Within r²SCAN, a neutral S(Cu) center in lautite (CuAsS) (calculated in a cell of 24 atoms) is found to have a mean radial displacement of the defect's first coordination shell (positive outward) of 0.195 Å and a maximum host-atom displacement Δr_max of 0.489 Å. A neutral Nb(Te) center (next to 3 Nb) in WNbSe2Te2 (P3m1, No. 156) (calculated in a cell of 24 atoms) was studied in PBE+D3(BJ), where its mean radial displacement of the defect's first coordination shell (positive outward) equals -0.082 Å and its maximum host-atom displacement Δr_max equals 0.200 Å. Within PBE+D3(BJ), a neutral V(Se) center (site 2 of 3) in In4Se3S (P3m1, No. 156) (calculated in a cell of 32 atoms) is found to have a mean radial displacement of the defect's first coordination shell (positive outward) of -0.267 Å and a maximum host-atom displacement Δr_max of 0.272 Å. Within r²SCAN, a neutral V(Ge) center (next to 4 Ge) in SnGe3 (P3m1, No. 156) (calculated in a cell of 36 atoms) is found to have a mean radial displacement of the defect's first coordination shell (positive outward) of -0.594 Å and a maximum host-atom displacement Δr_max of 2.170 Å. Within r²SCAN, a neutral V(N) center (next to 2 Al and 4 Sc) in ScAlN2 (P4/mmm, No. 123) (calculated in a cell of 32 atoms) is found to have a mean radial displacement of the defect's first coordination shell (positive outward) of 0.056 Å and a maximum host-atom displacement Δr_max of 0.123 Å. Within PBE, a neutral Si vacancy in Ge4Si (C2/m) (30-atom cell) is found to have a mean radial displacement of the defect's first coordination shell (positive outward) of -0.279 Å and a maximum host-atom displacement Δr_max of 0.359 Å. A neutral V(Al) center in GaAlO3 (R32, No. 155) (calculated in a cell of 40 atoms) was studied in PBEsol, where its mean radial displacement of the defect's first coordination shell (positive outward) equals 0.171 Å and its maximum host-atom displacement Δr_max equals 0.216 Å. Within PBE, a neutral V(C) center (site 4 of 4) in Ge5Si3C4 (Pm, No. 6) (calculated in a cell of 24 atoms) is found to have a mean radial displacement of the defect's first coordination shell (positive outward) of -0.195 Å and a maximum host-atom displacement Δr_max of 0.967 Å. Within r²SCAN, a neutral Th(Al) center in ThAl4C4 (I4/m, No. 87) (calculated in a cell of 27 atoms) is found to have a mean radial displacement of the defect's first coordination shell (positive outward) of 0.207 Å and a maximum host-atom displacement Δr_max of 0.319 Å. Within PBEsol, a neutral V(Be) center in BeZn3O4 (I-42m, No. 121) (calculated in a cell of 32 atoms) is found to have a mean radial displacement of the defect's first coordination shell (positive outward) of 0.234 Å and a maximum host-atom displacement Δr_max of 0.235 Å. Within PBE, a neutral Ga-on-Al antisite (site 2 of 6) in GaAl6As7 (Cm) (42-atom cell) is found to have a mean radial displacement of the defect's first coordination shell (positive outward) of 0.009 Å and a maximum host-atom displacement Δr_max of 0.009 Å. A neutral Al vacancy in Sc2GaAlO6 (R3) (40-atom cell) was studied in r²SCAN, where its mean radial displacement of the defect's first coordination shell (positive outward) equals 0.225 Å and its maximum host-atom displacement Δr_max equals 0.340 Å. A neutral Pt vacancy in 1T-PtSe2 (P-3m1) (27-atom cell) was studied in PBEsol, where its mean radial displacement of the defect's first coordination shell (positive outward) equals 0.116 Å and its maximum host-atom displacement Δr_max equals 0.310 Å. A neutral V(Ge) center (site 1 of 2) in MgZnGe2O6 (R3, No. 146) (calculated in a cell of 40 atoms) was studied in PBE, where its mean radial displacement of the defect's first coordination shell (positive outward) equals 0.263 Å and its maximum host-atom displacement Δr_max equals 0.383 Å. A neutral V(N) center (next to 6 Y) in Y2ScInN4 (R3m, No. 160) (calculated in a cell of 32 atoms) was studied in PBEsol, where its mean radial displacement of the defect's first coordination shell (positive outward) equals 0.056 Å and its maximum host-atom displacement Δr_max equals 0.063 Å. A neutral V(Sb) center (site 2 of 3) in Cu8Sb3As (P4mm, No. 99) (calculated in a cell of 24 atoms) was studied in PBEsol, where its mean radial displacement of the defect's first coordination shell (positive outward) equals 0.004 Å and its maximum host-atom displacement Δr_max equals 0.067 Å.